DFT results

Calculations on Be2SSe (I-42d, No. 122) with vdW-DF3-opt1 yield a computed minimum direct band gap of 2.831 eV.
With HSE06+D3(BJ), we obtain for LuSbI6 (C2) a computed minimum direct band gap of 3.141 eV, a hole effective mass (harmonic mean over directions) of 0.905 m_e, a Voigt–Reuss–Hill shear modulus of 8.85 GPa, an E_Hill of 22.23 GPa and a Hill-averaged Poisson ratio of 0.255.
With HSE06, we obtain for ScSnIO6 (P312, No. 149) ((0001) in-plane biaxial strain of +2.4%, no out-of-plane cell relaxation) a computed minimum direct band gap of 2.458 eV.
Calculations on In2Al3As4Sb (Cm, No. 8) (using the In2Al3P4Sb cell parameters) with HSE06 yield a computed minimum direct band gap of 2.016 eV.